Simulation summary

## Na-B codoped zincblende ZnO with 4.17% and 4.17% of the cations replaced, respectively, stress-free, one quasi-random Zn44Na2B2O48 cell
r²SCAN results
remark: not checked against measurements
lattice constant a: 4.522 Å

## zinc-blende BN, Mg-C pair (Mg_{B}–C_{B}), in its lowest form at each charge
DD-r2SCAN results
remark: not checked against measurements
relaxation volume (charge -2, Fermi level at the valence band top): 13.9 Å³
relaxation volume (charge -2, Fermi level at the conduction band bottom): 12.7 Å³
slope of the formation energy with tensile biaxial strain in the (001) plane (charge -2, Fermi level at the valence band top, minimum over orientations): -609 meV/%
slope of the formation energy with tensile biaxial strain in the (001) plane (charge -2, Fermi level at the valence band top, maximum over orientations): -517 meV/%
slope of the formation energy with tensile strain under uniaxial stress along [110] (charge -2, Fermi level at the valence band top, minimum over orientations): -377 meV/%
slope of the formation energy with tensile strain under uniaxial stress along [110] (charge -2, Fermi level at the valence band top, maximum over orientations): -160 meV/%

## InGaZnO4 (space group P2/m, No. 10), O-W pair (O_{i}–W_{In}), with its cations ordered, on the In site with 6 O neighbours at a mean 2.19 Å, net spin 0 μB at charge +3 and 1 μB at charge +2, in a metastable form at charge +3
r²SCAN results
remark: one charge is never the lowest (negative U)
mass-weighted displacement ΔQ between the charge states (+3/+2): 6.17 amu^½ Å
largest displacement of an atom between the charge states (+3/+2): 0.55 Å

## Mo(110) (clean), band of the C-C stretch of CH bonded to two C and Co (mixed with the bend of CH bonded to two C and Co; the higher in wavenumber of 2 such; 2 modes per cell) at the reacting site after the step CoCp(CO)2 → Co(C5H5)(CO)* + CO*, 1.1 nm² cell
rev-vdW-DF2 results
remark: not checked against measurements; the product may have lower forms
infrared intensity (per cell, field normal to the surface): 0.6 km/mol

## the reaction Ni(iPr-amd)2(g) + Al(CH3)3(g) → NiAl(s) + HiPr-amd(g) + CH3CHCH2(g) + 5/3 CH3CCH(g) + CH3CN(g) + HCN(g) + 25/6 H2(g), HiPr-amd: N,N'-diisopropylacetamidine, iPr-amd: N,N'-diisopropylacetamidinate
ωB97M(2) with measured sublimation enthalpies and rev-vdW-DF2's formation energy of the solid results
remark: the same calculation in ωB97M-V missed its lab check
reaction enthalpy at 298 K: 5.05 eV

## SiC (space group P63mc, No. 186), interstitial N at the Si core of the vacancy-type Frank partial dislocation, 4H polytype, Burgers vector 1/4[0001], line along ⟨11-20⟩, fault plane (0001), lowest core structure found, one defect per 12.3 Å of line
HSE06 on r2SCAN geometries results
remark: the same calculation in r2SCAN missed its lab check in Si; the clean core has a lower form, which was corrected for
binding energy to the dislocation (positive if they attract, Fermi level 0.59 eV above the valence band): 5.37 eV
binding energy to the dislocation (positive if they attract, Fermi level 2.27 eV above the valence band): 5.09 eV

## water attack on cluster-modeled SiO2 (SiF3-OSiH3) with Si-O bond rupture in aqueous solution, 1 further explicit water, in pure water, associative path
LC-ωPBE-D3(BJ)/SMD//B3LYP-D4 results
remark: this method missed its lab check
Gibbs energy of the reactant complex relative to the separated reactants (25 °C): 21.1 kJ/mol
Gibbs energy of the first intermediate relative to the separated reactants (adduct, 25 °C): 15.4 kJ/mol
Gibbs energy of the second transition state relative to the separated reactants (2 H transfers, 25 °C): 52.3 kJ/mol
Gibbs energy of the second intermediate relative to the separated reactants (adduct, 25 °C): 28.1 kJ/mol
Gibbs energy of the third transition state relative to the separated reactants (Si-O breaks, 25 °C): 36.1 kJ/mol
Gibbs energy of the product complex relative to the separated reactants (25 °C): 25.2 kJ/mol

## monoclinic HfO2, vacancy-Lu pair (V_{O}–Lu_{Hf}), on the O site with 3 Hf neighbours at a mean 2.08 Å, net spin 0 μB at charge -1 and 1 μB at charge -2
r²SCAN results
remark: the pair isn't bound at some charges; one charge would lose its carrier to a band; the host also self-traps holes; such values missed their lab check
emission width at 0 K (hole capture at charge -2): 0.47 eV

## Ru (space group P63/mmc, No. 194), free-standing (11-20) slab, 0.68 nm thick,, 5 atomic layers, with 5 N atoms/nm² adsorbed in an ordered layer on the top face
PBEsol on rescaled r2SCAN geometries results
remark: not checked against measurements
adsorption energy per N atom (against ½ N2, negative if bound, without zero-point energy): -0.89 eV

## Ta2N (space group P-3m1), free-standing 1.15 nm diameter [2-1-10] nanowire, 24 atoms per repeat, as Ta16N8
r²SCAN results
remark: this method missed its lab check on elements' work functions; magnetic here, unlike the bulk, perhaps spuriously
work function: 4.28 eV

## RuCp2 adsorbed on α-cristobalite SiO2(101) with 4.9 NH2 per nm², coverage 0.61 per nm², intact
HSE06-D3//r2SCAN+rVV10 results
remark: not checked against measurements; the surface is metastable, as it has a lower form
adsorption energy (negative if bound): -0.82 eV

## otherwise H-saturated Si(110) surface, band of the antisymmetric Ge-H stretch of GeH3 bonded to Ge (2 modes per cell) at the reacting site after the step Ge2H6(g) → Ge2H5* + H* (at two bonded surface atoms (bare Si and bare Si)), 1.3 nm² cell
rev-vdW-DF2 results
remark: the product may have lower forms
harmonic wavenumber (intensity-weighted mean): 2074 cm-1

## WC (32-53) twin
PBEsol + SOC + Landauer transport results
remark: the same calculation in r2SCAN missed its lab check on pure metals' clean boundaries
specific resistance: 6.10 fΩ m²
mean electron reflection probability: 62.9 %
Landauer conductance per area: 0.1032 ×10¹⁵ S/m²

## monoclinic (P21/c) ZrO2 with Ca on 6.25% of the cation sites and Ta on 12.5% of the cation sites, stress-free, one quasi-random Zr26Ta4Ca2O64 cell
r2SCAN+rVV10 results
effective coordination number of O: 3.3
mean bond length of O: 2.129 Å

## TaI4–I bond-breaking step TaI5* → TaI4* + I* on Si-terminated TaSi2(10-12) with 3.9 N(CH3)2 nm⁻² preadsorbed, 1.53 nm² cell
optB88-vdW//rev-vdW-DF2 results
remark: the same calculation in rev-vdW-DF2 missed its lab check on clean surfaces' barriers; the surface itself rearranges
energy of the transition state relative to the gas-phase reactant: -0.61 eV

## gaseous AlEtCl, name: chloro(ethyl)aluminium
binary-encounter-Bethe (BEB) theory on Hartree-Fock orbitals with an ωB97M-V threshold results
remark: this method missed its lab check
peak total electron-impact ionization cross section: 12.1 Å²

## Ir (space group Fm-3m, No. 225), cleavage along a (111) plane decorated with C interstitials, 3.91 C per nm² or 1 per 4 primitive cells of the plane, neutral cell, cut between atomic planes 2.22 Å apart
r²SCAN results
remark: not checked against measurements
change in the relaxed work of separation per C atom (its segregation energy from the crystal to the new surface, negative if it embrittles): -2.22 eV
relative change in the relaxed work of separation (from the pure crystal's): -27.5 %
relaxed work of separation (both faces together): 3.65 J/m²

## β-Si3N4(0001) (NH2: 6.0 nm⁻², NH: 6.0 nm⁻²), band of the Si-N stretch of NH2 bonded to Si (mixed with the motion of the slab's own bonds; 6 modes per cell) at the reacting site before the step N-H* + HfBr4 → N-HfBr3* + HBr, 1.5 nm² cell
r2SCAN+rVV10 results
remark: such values missed their lab check in r2SCAN+rVV10
harmonic wavenumber of the band's lowest mode: 825 cm-1
harmonic wavenumber of the band's highest mode: 848 cm-1
harmonic wavenumber (as seen by a field normal to the surface): 848 cm-1
harmonic wavenumber (as seen by a field parallel to the surface): 833 cm-1

## decomposition of Si2Cl6* into SiCl2SiCl3* and Cl* over Si-terminated C54 TiSi2(111) with CH3CH(CH3)O preadsorbed at 3.7 × 10¹⁴ cm⁻², 1.36 nm² cell
harmonic transition-state theory on RPBE//rev-vdW-DF2 results
remark: the surface itself rearranges; the barrier may be too low, as DFT didn't follow the whole path; may be too fast, as any rise to the separated fragments isn't counted
log10 of the reaction probability per collision from the gas (300 °C, if the layer doesn't block it): -16.5

## a-GaZnO (Ga:Zn = 1:1), O atom (bonded to 2 Ga and 1 Zn at 1.80 to 1.94 Å), defect-free, quenched sample 8
r2SCAN with semicore states results
remark: such values missed their lab check; a learned potential made the glass
quadrupole coupling C_Q of ¹⁷O: 5.24 MHz

## aqueous half-reaction [Cu(CH5N)(H2O)5]²⁺ + e⁻ ⇌ [Cu(CH5N)(H2O)3]⁺ + 2 H2O, ligand, in any protonation state: methylamine
LC-ωPBE-D3(BJ)/SMD//B3LYP-D4 with no outer waters and a literature proton hydration energy results
remark: the same calculation in ωB97M-V/SMD missed its lab check; the method's mean absolute error on like measurements is 0.44 V
standard reduction potential vs SHE: 0.70 V

## elementary step cyclo[C(CHCH2)CHCHCHCH]* + O* -> cyclo[C(CHCH)CHCHCHCH]* + OH* on the Rh(100) surface
rev-vdW-DF2 results
remark: this method missed its lab check
activation barrier from the separately adsorbed reactants: 1.22 eV

## short-circuited bottom SrRuO3(001) (SrO-terminated) / tetragonal P4mm PbTiO3(001) / top Pt(001) capacitor, 17 cation planes thick, ending in TiO2, cubic perovskite SrRuO3 and fcc Pt strained to fit the film, abrupt single-domain model, polarized away from the top interface
LDA on r2SCAN+rVV10 geometries results
remark: not checked against measurements; carriers spilled into the film in r2SCAN+rVV10, so barriers and fields reflect a pinned band edge, not the interface
out-of-plane electric field in the film (negative if it opposes the polarization): -2.6 MV/cm

## a 5-atom Mg cluster on bare TiN(100), unreacted with the surface
r2SCAN+rVV10 results
remark: this method missed its lab check; a larger cell may hold a lower, longer shape; the flat form may be barely stable, or a saddle
energy of the heaped or upright form less the flat-lying form: 0.45 eV